DFT results

When C on O's site next to N on O's site in alpha-quartz SiO2 (P3221) (charge 0, C1 symmetry, local vibrational mode: the 2nd highest of 2, shared by the defect's C and N, in a phonon gap) is calculated with r²SCAN (remark: its lab check passed, but had no case like this), the harmonic ¹⁴N → ¹⁵N isotope shift for the defect N atom is -7.1 cm⁻¹ and the ¹²C→¹³C isotope shift of the harmonic frequency for the defect's C atom is -12.0 cm⁻¹.
We ran r²SCAN on a carbon–scandium defect pair (C<sub>O</sub>–Sc<sub>Hf</sub>) in monoclinic HfO<sub>2</sub> (charge +2, at a 3-fold site of O, C1 symmetry, local vibrational mode: the 2nd highest of 2, mainly a stretch of O-C) (remark: its lab check passed, but had no case like this; may lie within the host's longitudinal optical band) and found that its ¹²C→¹³C isotope shift of the harmonic frequency for the defect's C atom is -19.3 cm⁻¹ and its harmonic isotopic shift on replacing ¹⁶O with ¹⁸O at a site 1.44 Å from the defect's C is -13.0 cm⁻¹.
When an oxygen–hydrogen defect pair (O<sub>C</sub>–H<sub>i</sub>) in 4H-SiC (P6<sub>3</sub>mc, No. 186) (4H polytype, charge +1, C1 symmetry, local vibrational mode: the 2nd highest of 4, a bend or wag of H across its bonds to Si and Si) is calculated with r²SCAN (remark: the structure may be metastable in r2SCAN), the harmonic ¹⁶O → ¹⁸O isotope shift for the defect O atom is -3.9 cm⁻¹.
We ran r²SCAN on a carbon–vacancy defect pair (C<sub>Si</sub>–V<sub>N</sub>) in β-Si<sub>3</sub>N<sub>4</sub> (P6<sub>3</sub>/m, No. 176) (charge +1, Cs symmetry, local vibrational mode: the highest of 2, mainly a stretch of N-C) and found that its ¹²C→¹³C isotope shift of the harmonic frequency for the defect's C atom is -31.2 cm⁻¹ and its isotopic shift in harmonic frequency on replacing ¹⁴N with ¹⁵N at a site 1.38 Å from the defect's C is -9.8 cm⁻¹.
When a hydrogen–hydrogen defect pair (H<sub>i</sub>–H<sub>i</sub>) in Si-I (charge 0, nearly D2d symmetry, local vibrational mode: the 2nd highest of 4, mainly a rattling of the whole H2 molecule) is calculated with r²SCAN, the harmonic isotopic wavenumber shift for H → D substitution at both H sites of the defect is -194.0 cm⁻¹ and the H/D wavenumber ratio in the harmonic approximation on deuteration of both of the defect's hydrogen atoms is 1.364.
When hydrogen in an interstitial position in wurtzite GaN (P6<sub>3</sub>mc, No. 186) (charge +1, C3v symmetry, local vibrational mode: the highest of 2, mainly a stretch of N-H) is calculated with r²SCAN, the Δω<sub>harm</sub> (H→D at the defect) is -972.0 cm⁻¹, the harmonic isotopic frequency ratio ω_H/ω<sub>D</sub> (D substituted for the H atom of the defect) is 1.374 and the isotopic shift in harmonic frequency on replacing ¹⁴N with ¹⁵N at a site 1.01 Å from the defect's H is -6.8 cm⁻¹.
We ran r²SCAN on a carbon–oxygen defect pair (C<sub>Al</sub>–O<sub>i</sub>) in α-Al<sub>2</sub>O<sub>3</sub> (charge +1, C1 symmetry, local vibrational mode: the 2nd highest of 4, shared by the defect's C and O) (remark: its lab check passed, but had no case like this) and found that its ¹²C→¹³C isotope shift of the harmonic frequency for the defect's C atom is -29.5 cm⁻¹ and its harmonic ¹⁶O → ¹⁸O isotope shift for the defect O atom is -8.6 cm⁻¹.